F on O's site next to a vacancy of O in monoclinic ZrO2 [P21/c] (in its lowest form at each charge) was studied in DD-r2SCAN (remark: the supercell may bias an open shell's anisotropy; not checked against measurements), where its formation energy sensitivity to equibiaxial tensile strain in the (001) plane for the defect with charge 0, ∂E<sub>form</sub>/∂ε equals -32 meV/% and its formation energy change per unit tensile strain under [100] uniaxial stress, defect charge 0 equals -1 meV/%.